Computed values

Crystal	Symmetry	System	Theory	Remark	Result
m-ZrO₂	-	(F_O–N_O) defect complex, charge +1, spin 1/2, on the O site with 3 Zr at a mean 2.09 Å and the O site with 3 Zr at a mean 2.09 Å, about C1 symmetry, nucleus: O with 3 Zr at 2.06 to 2.15 Å, 2.87 Å from the atom with the most spin	HSE06	this charge is never the stable one	¹⁷O isotropic hyperfine coupling constant -4.33 MHz; anisotropic part b of the ¹⁷O hyperfine interaction (A∥ = a_iso + 2b) -3.44 MHz; integrated spin magnetization in the atom's Voronoi volume 0.020 electrons; l = 0 projected spin population in the atom's PAW sphere 0.001 electrons; site-projected net spin of p character (PAW sphere) 0.016 electrons
HfZrO₄	Pc	(Ga_Hf–Ta_Hf) defect complex, polar orthorhombic phase, Hf and Zr in alternate (001) planes, charge +1, spin 1/2, about C1 symmetry, nucleus: O with 1 Hf at 2.03 Å, 1 Ga at 2.04 Å and 1 Zr at 2.16 Å, 2.53 Å from the atom with the most spin	DD-PBE0 on HSE06 geometries	a lower, rearranged state exists	¹⁷O isotropic hyperfine coupling constant -17.3 MHz; anisotropic part b of the ¹⁷O hyperfine interaction (A∥ = a_iso + 2b) -18.6 MHz; ¹⁷O NQCC -2.13 MHz; integrated spin magnetization in the atom's Voronoi volume 0.109 electrons